Simulation summary

O on N's site near the interface of SiO2 on Si3N4, 0.5 Å into the amorphous Si3N4 from interface 2, at a site bonded to 3 Si by hybrid DFT (HSE06) (remark: one site in one model; this method missed its lab check) => vertical charge transition level above the VBM of amorphous Si3N4 (charge +1 → 0) 3.71 eV, E(q = 0, geometry of q = +1) − E(q = 0, relaxed geometry) 1.52 eV, vertical charge transition level above the VBM of amorphous Si3N4 (charge 0 → +1) 0.92 eV, E(q = +1, geometry of q = 0) − E(q = +1, relaxed geometry) 1.26 eV, configuration coordinate displacement ΔQ for the +1/0 transition 2.8 amu^½ Å